Simulation summary

Cu2In2Te3S in C2, No. 5 | LDA | maximum zone-centre vibrational frequency of the computational cell 305.6 cm⁻¹ | mixing enthalpy with respect to I-42d CuInS2 and I-42d CuInTe2 18.45 meV per atom
Mn3Ni2 in P4/mmm | PET-OMat-S (machine-learned potential) (remark: doubtful: it relaxed to a cell whose proportions differ from the given one's by over 8%; without LO-TO splitting) | highest Γ-point phonon frequency 255 cm⁻¹